First-principles data

La9C48O8 (R-3m) by r2SCAN+rVV10 -> total magnetic moment per atom 0.00 μB per atom
V<sub>8</sub>MnAl (P4/m) by DFT-r2SCAN -> maximum magnetic moment on an individual atom 2.67 Bohr magnetons, volume magnetization μ<sub>0M</sub> 0.00 T, modulus of the electron spin polarization P(E<sub>F</sub>) 0.00 %, min(E<sub>non</sub>-FM) − E<sub>FM</sub> -11 meV per magnetic atom
Zr<sub>3</sub>SnO<sub>8</sub> (Ia-3) by DFT-PBEsol -> total magnetic moment per atom 0.00 μB per atom
TiMoC<sub>2</sub>(10-10) (P6<sub>3</sub>/mmc) by DFT-r2SCAN -> specific surface energy 2.86 J/m^2
HfGeTe (P4/nmm) by r2SCAN+rVV10 -> D<sub>calc</sub> 9.92 g cm⁻³, decomposition energy (negative if stable) 14 meV per atom, cohesive energy (E<sub>coh</sub>) 5.18 eV per atom, D(E<sub>F</sub>) 0.12 per eV per atom [experiment: density 9.88 g/cm³ (tetragonal, X-ray density)]
Zn<sub>8</sub>SeS<sub>7</sub> (Pm), substitutional P impurity at the S site by r2SCAN+rVV10, against HSE06's band edges -> E<sub>A</sub> − E<sub>V</sub> of the dopant 0.80 eV, deepest defect transition level, from the nearer of the VBM and CBM 0.80 eV
normal spinel magnesium orthostannate, gap: HSE06, wavelength: 589, thickness: 500 by DFT-r2SCAN -> calculated Kane parameter E<sub>p</sub> for the transition across the lowest direct bandgap 6.38 eV
CsTb5S8 (C2/m) by the study of doping limits (r2SCAN+rVV10, against HSE06's band edges) -> CBM energy minus n-type Fermi-level pinning energy -0.55 eV, E<sub>F</sub> − E<sub>V</sub> at the p-type doping limit 0.50 eV, min(n-type doping limit below CBM, p-type doping limit above VBM) -0.55 eV
CsLuO<sub>2</sub> (R-3m) by r2SCAN+rVV10 -> shear modulus 55 GPa, E 138 GPa
B3 magnesium selenide by r2SCAN+rVV10 -> shear modulus 17 GPa, E 46 GPa
HfZrTa2N6 (Amm2), (101) surface by DFT-r2SCAN -> specific surface energy 1.44 J/m^2
K6NaCu7Te7 (P63/m) by the study of doping limits (r2SCAN+rVV10, against HSE06's band edges) -> E<sub>F</sub> − E<sub>V</sub> at the p-type doping limit -0.87 eV, CBM energy minus n-type Fermi-level pinning energy 1.35 eV
Ba2LaFe3O8 (P4/mmm) by DFT-r2SCAN -> total magnetic moment per atom 0.00 μB per atom
K<sub>2</sub>Mo<sub>3</sub>S<sub>4</sub> (R-3) by DFT-r2SCAN -> E<sub>form</sub> -0.97 eV per atom
Hf<sub>4</sub>Ru<sub>5</sub>Si (R-3m) by a learned potential, quasi-harmonic to first order, on a structure that the potential relaxed and DFT didn't -> orientationally averaged coefficient of linear thermal expansion α at 300 K from a machine-learned interatomic potential 6.5 ppm/K, linear thermal expansivity α averaged over 300–1000 K with a machine-learned force field 6.8 ppm/K, MLIP-predicted mode-averaged Gruneisen parameter at T = 300 K 1.72, thermal pressure coefficient at 300 K from a machine-learning potential 4.21 MPa/K, a-axis CTE at 300 K (MLIP) 6.8 ppm/K, linear thermal expansivity parallel to b at T = 300 K (machine-learned force field) 6.8 ppm/K
HgZnGe<sub>2</sub>O<sub>6</sub> (C2/c) by DFT-r2SCAN -> D<sub>calc</sub> 6.64 g cm⁻³, decomposition energy (negative if stable) 33 meV per atom, cohesive energy (E<sub>coh</sub>) 4.12 eV per atom
Lu<sub>2</sub>Al<sub>2</sub>C<sub>3</sub> (R-3m) by DFT-r2SCAN -> bulk modulus B 153 GPa
Dy3CdO2(BH4)2Br4F (P3) by r2SCAN+rVV10 (remark: 4f levels left out) -> calculated electronic band gap 4.20 eV
LiAl<sub>5</sub>Sb<sub>5</sub>I (Pmn2<sub>1</sub>) by r2SCAN+rVV10 -> total magnetic moment per atom 0.00 μB per atom
SrLa<sub>2</sub>BeN<sub>3</sub> (P4/mmm) by DFT-PBEsol -> volume 16.8 Å³/atom
dysprosium oxide (R-3m), without spin polarization by DFT-r2SCAN -> shear modulus 29.9 GPa, E 83.9 GPa [experiment: Dy2O3 (Ia-3): shear modulus 65 GPa (ceramic, 298 K, extrapolated to zero porosity), Young's modulus 170.5 GPa (ceramic, pore-free)]
Ca2Ru2O7 (Fd-3m) by DFT-r2SCAN -> volume 12.1 Å³/atom
ZnInGaP4H4 (I-4) by DFT-HSE06 -> volume 17.8 Å³/atom
CsK<sub>3</sub>Lu<sub>4</sub>Hf<sub>4</sub>O<sub>16</sub> (C2/m) by DFT-r2SCAN -> total magnetic moment per atom 0.00 μB per atom
Ca3HgO2(O2)2 (C2) by r2SCAN for the defects, against the other code's G0W0 band edges -> p-type limit of E<sub>F</sub> − E<sub>V</sub>(G0W0) 0.37 eV, n-type dopability limit E<sub>C</sub> − E<sub>F</sub> (E<sub>C</sub> from one-shot GW) 1.06 eV
Ba3Pd2 (C2/m) by DFT-r2SCAN -> volume 37.9 Å³/atom
AgAl<sub>5</sub>Te<sub>8</sub> (P-42m) by HSE06 with spin-orbit coupling where it matters, averaged at 300 K, over all directions -> HSE06 mean hole effective mass m<sub>h</sub>* 0.86 m_e
Li<sub>2</sub>Ba<sub>2</sub>Mg<sub>2</sub>Al<sub>2</sub>GeSiN<sub>8</sub> (P-4) by HSEsol -> total magnetic moment per atom 0.00 μB per atom
Zr<sub>5</sub>Sn<sub>2</sub>Si (I4/mcm) by DFT-r2SCAN -> E<sub>form</sub> -0.73 eV per atom
Cu2ZnSiSe4 (I-4) by DFT-PBEsol -> shear modulus 31 GPa, E 81 GPa
Pd<sub>6</sub>Au<sub>3</sub>In (R-3m) by DFT-r2SCAN -> volume 16.1 Å³/atom
Li<sub>15</sub>CuNi<sub>4</sub>(PO<sub>4</sub>)<sub>8</sub> (P1) by r2SCAN+U -> calculated electronic band gap 1.47 eV